Simulation summary

Q: What does r²SCAN give for CuCaAs (Pnma)?
A: The net magnetization is 0.00 μ_B/atom.

Task: estimate the PBE0 result for Ba2As2O7 (P-1).
Answer: computed electronic band gap 6.36 eV

Q: What does Boltzmann equation in the hybrid HSE06 give for Ga10MgO16 (R3m) (temperature: 300)?
A: The average lattice thermal conductivity at 300 K from the Boltzmann transport equation (HSE06) is 12.49 W/(m K), the phonon thermal conductivity κph in the direction where it is lowest, from the Boltzmann equation with HSE06 at 300 K is 12.18 W/(m K), the κL anisotropy (max/min) at 300 K from the HSE06 phonon BTE is 1.08, the avg. phonon linewidth/frequency (300 K, BTE, HSE06) is 1.73 % and the ratio of coherences' conductivity κC to total lattice thermal conductivity at 300 K (Boltzmann equation, HSE06) is 7.60 %.

Task: estimate the an optimally tuned hybrid (PBE-based) result for chalcopyrite MgSiAs2.
Answer: tuned SR EXX fraction 28.7 % and ⟨r²⟩ − ⟨r⟩² of the Wannier function used for tuning 3.28 Å²

Q: What does HSE give for CaSiAs2 (I-42d)?
A: The net magnetization is 0.00 μ_B/atom.

Task: estimate the r²SCAN result for BaMgCoN2 (C2/m).
Answer: net magnetization 0.00 μ_B/atom

Task: estimate the HSE result for MoSc3N4 (P-1).
Answer: computed electronic band gap 0.30 eV

Task: estimate the r2SCAN+rVV10 result for CdMg2Se3 (Cmc2_1).
Answer: density 4.12 g/cm³, decomposition energy (negative if stable) 11 meV per atom and cohesive energy 3.38 eV atom⁻¹

Task: estimate the r²SCAN result for FeC3O3S (P-1).
Answer: shear modulus 3 GPa and Young's modulus of elasticity 7 GPa

Task: estimate the Boltzmann equation in r2SCAN result for Ag2SrKTe4 (Cc) (temperature: 300).
Answer: mean relative phonon linewidth at 300 K (r2SCAN) 27.4 %

Q: What does r2SCAN+rVV10 give for SnIr2Sr2 (C2/c)?
A: The bulk modulus K is 81 GPa.

Task: estimate the r²SCAN result for CuSrF4 (I4/mcm).
Answer: shear modulus 28 GPa and Young's modulus of elasticity 74 GPa

Q: What does Boltzmann equation in the hybrid HSE06 give for Gd4O4Se3 (Amm2)?
A: The ratio of coherences' conductivity κC to total lattice thermal conductivity at 300 K (Boltzmann equation, HSE06) is 5.00 % and the mean fractional phonon linewidth ⟨Γ/ω⟩ at T = 300 K from HSE06 is 1.6 %.

Task: estimate the r2SCAN+U result for Ni2MnTi3P6O24 (R3).
Answer: bulk modulus K 134 GPa

Task: estimate the r²SCAN result for AlSe (R3m).
Answer: bulk modulus K 22 GPa

Q: What does r2SCAN+rVV10 give for YCa3Se4 (Cmmm)?
A: The spectral width of the transparent region above the lowest plasmon frequency is 2.16 eV, the energy width of the hyperbolic regime is 0.00 eV, the chroma C* is 13, the CIELAB lightness is 37, the colour coordinate a* is -2 and the b* (yellowness/blueness) is -12.

Experiment gives AlCuTe2 (I-42d) a linear thermal expansion coefficient of 9.13 10⁻⁶/K (chalcopyrite, powder, 298 K, average over directions, (2a+c)/3, X-ray diffraction).
Q: What does r2SCAN, quasi-harmonic to first order give for AlCuTe2 (I-42d)?
A: The αV/3 at 300 K (r2SCAN) is 9.3 ppm/K, the r²SCAN mean coefficient of linear thermal expansion (CLTE) between 300 and 1000 K is 9.8 ppm/K, the r2SCAN Grüneisen parameter γ at 300 K is 1.09 and the r2SCAN thermal pressure coefficient at 300 K is 1.54 MPa/K.

Task: estimate the BSE on r2SCAN result for CrVO4-type InPO4 (Cmcm).
Answer: O K-edge linear dichroism 2.87 Mb and Bethe-Salpeter exciton binding energy Eb of the first O 1s absorption peak -3.2 eV

Task: estimate the HSE result for Sm2MgSe4 (Fd-3m) (remark: 4f levels left out).
Answer: computed Eg^dir 1.93 eV

Q: What does HSE06+D3 give for AsO2 (Pnma)?
A: The net magnetization is 0.00 μ_B/atom.

Task: estimate the r²SCAN result for the monoclinic TaLaO4(100) surface.
Answer: E_surf 0.85 J/m2

Task: estimate the r2SCAN+rVV10 result for YThAs2 (I41/amd).
Answer: ΔHf -1.72 eV atom⁻¹

Task: estimate the r²SCAN result for W2InCuO8 (C2/c).
Answer: density 8.06 g/cm³, decomposition energy (negative if stable) -8 meV per atom and cohesive energy 5.75 eV atom⁻¹

Task: estimate the r2SCAN+rVV10 result for the HgCs2Te(111) surface (Fm-3m).
Answer: ionization potential 3.41 eV

Q: What does HSE give for antiperovskite Mg3AsN (Pm-3m)?
A: The computed Eg^dir is 2.31 eV, the computed band gap in the presence of spin-orbit coupling is 2.23 eV, the density is 3.62 g/cm³ and the decomposition energy (negative if stable) is -50 meV per atom.

Q: What does strained cells' levels (r2SCAN, without spin-orbit coupling) give for Cu2ZnSiTe2Se2 (C2)?
A: The deformation potential Ξ of the conduction band is 5.5 eV.

Q: What does r2SCAN+rVV10 give for K3SbSe4 (R3c) (temperature: 30)?
A: The lattice thermal conductivity along the c axis at 30 K (BTE, r2SCAN) is 3.60 W/(m K).

Q: What does r2SCAN, at 300 K with vibrations give for Ga2Mn6C (P4/mmm)?
A: The r2SCAN volume at 300 K including vibrational effects is 13.44 Å³ per atom.

Task: estimate the r²SCAN result for CdLu2O4 (Pnma) (temperature: 300).
Answer: largest eigenvalue of κ_lat (r2SCAN, phonon BTE, T = 300 K) 2.70 W/(m K), mean κ_lat at 300 K with no phonon–isotope scattering (r2SCAN phonon BTE) 1.61 W/(m K), 4ph scattering rate Γ_4ph normalised by the total rate for heat-carrying modes at 300 K (BTE with r2SCAN force constants) 15.7 %, phonon MFP at 50% of cumulative κL at 300 K from the Boltzmann transport equation with r2SCAN 2.3 nm, lattice thermal conductivity along the a axis at 300 K from the Boltzmann transport equation with r2SCAN 1.20 W/(m K) and κ_lat,b (300 K, BTE, r2SCAN) 2.70 W/(m K)

Task: estimate the r2SCAN+rVV10 result for LiSrB3S6 (Cc).
Answer: ΔHf -1.04 eV atom⁻¹

Task: estimate the r²SCAN result for the Co2Ge(100) surface (Pnma).
Answer: E_surf 1.44 J/m2

Task: estimate the r2SCAN+rVV10 result for Ti2NbO6 (P42/mnm).
Answer: average volume per atom 10.9 Å³ per atom